First-principles data

1. tetragonal ZrMoO$_4$ (110) surface (space group I4$_1$/amd, no. 141), d$_{slab}$ = 7.0 Å: HISS magnetic moment 0.33 μB per atom